PBEsol run on Sr2RuH6 (space group Fm-3m) finished: Hill shear modulus = 33.51 GPa, polycrystalline Young's modulus (Hill) = 82.89 GPa, C11 = 107.3 GPa, C12 = 25.06 GPa, C44 = 29.22 GPa, polycrystalline Poisson's ratio ν (Hill average) = 0.237
SevenNet-l3i5 (machine-learned potential) run on monoclinic W2Mo9 (space group C2/m, No. 12) finished: Hill shear modulus = 45.17 GPa, polycrystalline Young's modulus (Hill) = 128.5 GPa, polycrystalline Poisson's ratio ν (Hill average) = 0.423, longitudinal wave velocity of the polycrystalline aggregate = 5.383 km s⁻¹, transverse sound velocity v_t of the polycrystalline aggregate = 1.970 km s⁻¹, elastic Debye temperature θ_D = 264.5 K
r²SCAN run on TaCo6Al5 (space group Cmmm) (remark: doubtful) finished: Hill shear modulus = 111.2 GPa, polycrystalline Young's modulus (Hill) = 279.1 GPa, polycrystalline Poisson's ratio ν (Hill average) = 0.255, longitudinal wave velocity of the polycrystalline aggregate = 6.601 km s⁻¹, transverse sound velocity v_t of the polycrystalline aggregate = 3.783 km s⁻¹, elastic Debye temperature θ_D = 547.6 K
MACE-MPA-0 (machine-learned potential) run on monoclinic CaPbSn2TeS3 (space group C2/m, No. 12) finished: Hill shear modulus = 22.51 GPa, polycrystalline Young's modulus (Hill) = 58.39 GPa, highest phonon frequency at q = 0 for the cell used in the calculation = 226.5 cm-1, polycrystalline Poisson's ratio ν (Hill average) = 0.297, longitudinal wave velocity of the polycrystalline aggregate = 3.845 km s⁻¹, transverse sound velocity v_t of the polycrystalline aggregate = 2.067 km s⁻¹
PBEsol run on monoclinic Ca3Y3AsP2S3 (space group Cm, No. 8) finished: Hill shear modulus = 47.93 GPa, polycrystalline Young's modulus (Hill) = 116.9 GPa, highest phonon frequency at q = 0 for the cell used in the calculation = 287.1 cm-1, ΔH_mix relative to CaYAsS (R3m) and CaYPS (R3m) = 1.067 meV/atom, polycrystalline Poisson's ratio ν (Hill average) = 0.219, longitudinal wave velocity of the polycrystalline aggregate = 5.948 km s⁻¹
PET-OMAD-S (machine-learned potential) run on Ag2CdSiSeTe3 (space group P1) finished: Hill shear modulus = 14.11 GPa, polycrystalline Young's modulus (Hill) = 38.43 GPa, highest phonon frequency at q = 0 for the cell used in the calculation = 385.0 cm-1, polycrystalline Poisson's ratio ν (Hill average) = 0.362, longitudinal wave velocity of the polycrystalline aggregate = 3.347 km s⁻¹, transverse sound velocity v_t of the polycrystalline aggregate = 1.558 km s⁻¹
PET-OMat-S+D3(BJ) (machine-learned potential) run on orthorhombic ZrGeSSe3 (space group Cmc21, No. 36) finished: Hill shear modulus = 20.45 GPa, polycrystalline Young's modulus (Hill) = 50.49 GPa, polycrystalline Poisson's ratio ν (Hill average) = 0.235
rVV10 run on orthorhombic AuInTe2 (space group Pccm, No. 49) finished: Hill shear modulus = 10.43 GPa, polycrystalline Young's modulus (Hill) = 26.76 GPa, polycrystalline Poisson's ratio ν (Hill average) = 0.283
r²SCAN run on Cd2Pb2PAs3 (space group C2) finished: Hill shear modulus = 22.09 GPa, polycrystalline Young's modulus (Hill) = 57.87 GPa, polycrystalline Poisson's ratio ν (Hill average) = 0.310, longitudinal wave velocity of the polycrystalline aggregate = 3.551 km s⁻¹, transverse sound velocity v_t of the polycrystalline aggregate = 1.865 km s⁻¹, elastic Debye temperature θ_D = 201.6 K
EAM (force field) run on orthorhombic WPd3 (space group Pmmn, No. 59) finished: Hill shear modulus = 37.56 GPa, polycrystalline Young's modulus (Hill) = 105.3 GPa, polycrystalline Poisson's ratio ν (Hill average) = 0.402, longitudinal wave velocity of the polycrystalline aggregate = 4.169 km s⁻¹, transverse sound velocity v_t of the polycrystalline aggregate = 1.686 km s⁻¹, elastic Debye temperature θ_D = 226.5 K
SevenNet-l3i5+D3(BJ) (machine-learned potential) run on tetragonal MgAl2SnAs4 (space group I-42m, No. 121) finished: Hill shear modulus = 19.09 GPa, polycrystalline Young's modulus (Hill) = 51.97 GPa, C11 = 78.83 GPa, C12 = 52.98 GPa, C13 = 53.78 GPa, C33 = 82.77 GPa
PET-OMAD-S (machine-learned potential) run on trigonal strontium nitride hydride (Sr2NH) (space group P-3m1, No. 164) finished: Hill shear modulus = 23.40 GPa, polycrystalline Young's modulus (Hill) = 58.19 GPa, C11 = 95.51 GPa, C12 = 34.10 GPa, C13 = 2.00 GPa, C33 = 80.60 GPa
PET-MAD-S 1.6 (machine-learned potential) run on orthorhombic LaPtSiGe (space group Amm2, No. 38) finished: Hill shear modulus = 43.65 GPa, polycrystalline Young's modulus (Hill) = 113.3 GPa, highest phonon frequency at q = 0 for the cell used in the calculation = 326.9 cm-1, ΔH_mix relative to LaPtGe2 (Cmcm) and LaPtSi2 (Cmcm) = 7.424 meV/atom, polycrystalline Poisson's ratio ν (Hill average) = 0.298, longitudinal wave velocity of the polycrystalline aggregate = 4.143 km s⁻¹
rVV10 run on monoclinic Pt3SnSeS7 (space group Cm, No. 8) finished: Hill shear modulus = 29.11 GPa, polycrystalline Young's modulus (Hill) = 72.50 GPa, polycrystalline Poisson's ratio ν (Hill average) = 0.245
PET-OMat-S (machine-learned potential) run on rhombohedral Mn3Ga4 (space group R-3m, No. 166) finished: Hill shear modulus = 35.88 GPa, polycrystalline Young's modulus (Hill) = 91.26 GPa, C11 = 159.3 GPa, C12 = 77.58 GPa, C13 = 30.08 GPa, C33 = 73.29 GPa
HISS+SOC run on cubic In6AlGaPtO8 (space group F-43m, No. 216) finished: Hill shear modulus = 68.55 GPa, polycrystalline Young's modulus (Hill) = 180.0 GPa, highest phonon frequency at q = 0 for the cell used in the calculation = 665.2 cm-1, ΔH_mix relative to In6Ga2PtO8 (Fm-3m) and In6Al2PtO8 (Fm-3m) = -0.215 meV/atom, polycrystalline Poisson's ratio ν (Hill average) = 0.313, longitudinal wave velocity of the polycrystalline aggregate = 5.769 km s⁻¹